Calculated properties

- alpha-Sn [Fd-3m], Lu substituting for Sn, 6.25% Lu: HISS density of states N(E) averaged over approximately E_F ± 0.4 eV 0.308 states/eV per atom
- YNiF5 [C2/c]: r2SCAN+rVV10 (remark: not the ground state; doubtful) hole eff. mass (directional harmonic avg.) 7.886 m_e
- F6 K2 Ni1 [Fm3̄m]: HSE06 calculated energy band gap 4.75 eV
- Fe1 Ga3 [P4₂/mnm], Mn_Fe center, 1 out of 8: PBEsol cell spin magnetic moment 1 μB, largest atomic spin magnetic moment 0.808 μB
- Hf2 S8 Ta1 Zr1 [Cm], As_S center (site 6 of 8), 1 out of 16: optB88-vdW (remark: doubtful: it includes the strain energy of another functional's geometry) energy of substitution 2.05 eV
- Hf1 Mg1 Pt1 Zn1 [F4̄3m], Hf_Pt⁰ center, 32-atom cell, μ_i = μ_i(pure element): r2SCAN formation energy 4.62 eV
- La2 O2 Sb1(101) [I4/mmm], 7.7 Å thick layer: OFR2 (remark: doubtful: the cells may differ in a second way, such as a distortion that only some of them made, so their differences needn't come from the stated change) density of states N(E) averaged over approximately E_F ± 0.2 eV 0.264 states/eV per atom
- As2 Ga5 N3 [C2]: MS-PBEl atomic volume 15.4 Å³ per atom
- Co1 Nb1 Ru3 Ti3 [Amm2], V_Ru⁰ center (next to 2 Co, 2 Nb, 4 Ru and 6 Ti), 32-atom cell, μ_i = μ_i(pure element): SOGGA (remark: doubtful: it includes the strain energy of another functional's geometry) formation energy 2.53 eV
- Ge1 Pd1 Pt1 [P3m1]: SevenNet-l3i5 (machine-learned potential) (remark: doubtful: it relaxed to a cell whose proportions differ from the given one's by over 8%) frequency of the lowest Γ-point optical mode (negative values denote imaginary frequencies) 54.81 cm⁻¹
- Al5 As1 In1 N5 [P3m1], Si_In center, 1 out of 4: PBEsol lattice parameter along the a axis 3.156 Å, c lattice constant 17.57 Å, ⟨d⟩ from the doped site to its 4 NNs 1.767 Å, relative change in mean atomic volume -1.283 %
- Co5 Mn3 [Pmm2]: MACE-MPA-0 (machine-learned potential) arithmetic mean of the Voigt and Reuss shear moduli 88.21 GPa, Hill-averaged Young's modulus 226.9 GPa, highest Gamma-point phonon wavenumber of the calculated cell 215.9 cm⁻¹, Voigt-Reuss-Hill Poisson ratio ν_VRH 0.286, longitudinal sound velocity v_l (polycrystalline) 5.731 km s⁻¹, S-wave velocity of the polycrystalline material 3.137 km s⁻¹